## gaseous NbCl4(OiPr), name: tetrachloro(isopropoxo)niobium
ωB97M-V//ωB97X-D3(BJ) results
weight of Cl-centered 3p orbitals in the vertical-ionization hole orbital: 98 %
√⟨r²⟩ of the orbital emptied upon vertical ionization: 2.0 Å